First-principles data

barium molybdate (BaMoO4) [No. 141]
functional: r²SCAN + SOC
valence-band spin splitting: 0.00 meV
valence-band spin-splitting strength αv: 0.00 eV Å
spin-orbit-induced spin splitting in the conduction band: 0.00 meV
k-linear conduction-band spin-splitting coefficient: 0.00 eV Å

K1 Li1 Rb2 Te2 [No. 72]
functional: r²SCAN + SOC
valence-band spin splitting: 0.00 meV
valence-band spin-splitting strength αv: 0.00 eV Å
spin-orbit-induced spin splitting in the conduction band: 0.00 meV
k-linear conduction-band spin-splitting coefficient: 0.00 eV Å

KScCl2F2 [P4/mmm]
functional: r²SCAN + SOC
valence-band spin splitting: 0.00 meV
valence-band spin-splitting strength αv: 0.00 eV Å
spin-orbit-induced spin splitting in the conduction band: 0.00 meV
k-linear conduction-band spin-splitting coefficient: 0.00 eV Å

Ba2SrTi3O9 [Cmm2]
functional: r²SCAN + SOC
valence-band spin splitting: 0.00 meV
spin-orbit-induced spin splitting in the conduction band: 0.00 meV

Cl2 I2 Pt1 [No. 65]
functional: r²SCAN + SOC
valence-band spin splitting: 0.00 meV
valence-band spin-splitting strength αv: 0.00 eV Å
spin-orbit-induced spin splitting in the conduction band: 0.00 meV
k-linear conduction-band spin-splitting coefficient: 0.00 eV Å

Ac1 Cl6 Fr2 Li1 [No. 225]
functional: r²SCAN + SOC
valence-band spin splitting: 0.00 meV
valence-band spin-splitting strength αv: 0.00 eV Å
spin-orbit-induced spin splitting in the conduction band: 0.00 meV
k-linear conduction-band spin-splitting coefficient: 0.00 eV Å

Ge1 Mg1 O5 Sn1 [No. 15]
functional: r²SCAN + SOC
valence-band spin splitting: 0.00 meV
valence-band spin-splitting strength αv: 0.00 eV Å
spin-orbit-induced spin splitting in the conduction band: 0.00 meV
k-linear conduction-band spin-splitting coefficient: 0.00 eV Å

F1 In1 N1 [No. 12]
functional: r²SCAN + SOC
valence-band spin splitting: 0.00 meV
valence-band spin-splitting strength αv: 0.00 eV Å
spin-orbit-induced spin splitting in the conduction band: 0.00 meV
k-linear conduction-band spin-splitting coefficient: 0.00 eV Å

ScBr3 [R-3]
functional: r²SCAN + SOC
valence-band spin splitting: 0.00 meV
valence-band spin-splitting strength αv: 0.00 eV Å
spin-orbit-induced spin splitting in the conduction band: 0.00 meV
k-linear conduction-band spin-splitting coefficient: 0.00 eV Å

C9H24CoNP2S [No. 2]
functional: r²SCAN + SOC
valence-band spin splitting: 0.00 meV
valence-band spin-splitting strength αv: 0.00 eV Å
spin-orbit-induced spin splitting in the conduction band: 0.00 meV
k-linear conduction-band spin-splitting coefficient: 0.00 eV Å

CsOH [Pnma]
functional: r²SCAN + SOC
valence-band spin splitting: 0.00 meV
valence-band spin-splitting strength αv: 0.00 eV Å
spin-orbit-induced spin splitting in the conduction band: 0.00 meV
k-linear conduction-band spin-splitting coefficient: 0.00 eV Å

H5 Li7 O1 [No. 63]
functional: r²SCAN + SOC
valence-band spin splitting: 0.00 meV
valence-band spin-splitting strength αv: 0.00 eV Å
spin-orbit-induced spin splitting in the conduction band: 0.00 meV
k-linear conduction-band spin-splitting coefficient: 0.00 eV Å

Cd2OSe [I-42d]
functional: r²SCAN + SOC
valence-band spin splitting: 0.00 meV
valence-band spin-splitting strength αv: 0.08 eV Å
spin-orbit-induced spin splitting in the conduction band: 0.00 meV

Cs1 O8 Rh1 Se2 [No. 147]
functional: r²SCAN + SOC
valence-band spin splitting: 0.00 meV
valence-band spin-splitting strength αv: 0.00 eV Å
spin-orbit-induced spin splitting in the conduction band: 0.00 meV
k-linear conduction-band spin-splitting coefficient: 0.00 eV Å

Ba2 Ga2 Mg1 P4 [No. 12]
functional: r²SCAN + SOC
valence-band spin splitting: 0.00 meV
valence-band spin-splitting strength αv: 0.00 eV Å
spin-orbit-induced spin splitting in the conduction band: 0.00 meV
k-linear conduction-band spin-splitting coefficient: 0.00 eV Å

C8H12CdN6O4S2 [No. 14]
functional: r²SCAN + SOC
valence-band spin splitting: 0.00 meV
valence-band spin-splitting strength αv: 0.00 eV Å
spin-orbit-induced spin splitting in the conduction band: 0.00 meV
k-linear conduction-band spin-splitting coefficient: 0.00 eV Å

Bi1 Ca3 P1 [No. 12]
functional: r²SCAN + SOC
valence-band spin splitting: 0.00 meV
valence-band spin-splitting strength αv: 0.00 eV Å
spin-orbit-induced spin splitting in the conduction band: 0.00 meV
k-linear conduction-band spin-splitting coefficient: 0.00 eV Å

Nowotny chimney-ladder Tc4Si7
functional: r²SCAN + SOC
valence-band spin splitting: 0.00 meV
spin-orbit-induced spin splitting in the conduction band: 0.00 meV

C18H10N2SSe [No. 31]
functional: r²SCAN + SOC
valence-band spin splitting: 0.00 meV
spin-orbit-induced spin splitting in the conduction band: 0.00 meV

K2Ca(CO3)2 [R-3m]
functional: r²SCAN + SOC
valence-band spin splitting: 0.00 meV
valence-band spin-splitting strength αv: 0.00 eV Å
spin-orbit-induced spin splitting in the conduction band: 0.00 meV
k-linear conduction-band spin-splitting coefficient: 0.00 eV Å

C14H16N2O2 [P21]
functional: r²SCAN + SOC
valence-band spin splitting: 0.00 meV
spin-orbit-induced spin splitting in the conduction band: 0.00 meV

Ga1 La1 O1 S2 [No. 29]
functional: r²SCAN + SOC
valence-band spin splitting: 0.00 meV
spin-orbit-induced spin splitting in the conduction band: 0.00 meV

Al1 Rb1 S4 Th1 [No. 11]
functional: r²SCAN + SOC
valence-band spin splitting: 0.00 meV
valence-band spin-splitting strength αv: 0.00 eV Å
spin-orbit-induced spin splitting in the conduction band: 0.00 meV
k-linear conduction-band spin-splitting coefficient: 0.00 eV Å

Ag3 Bi1 S3 [No. 161]
functional: r²SCAN + SOC
valence-band spin splitting: 0.00 meV
valence-band spin-splitting strength αv: 0.08 eV Å
spin-orbit-induced spin splitting in the conduction band: 390 meV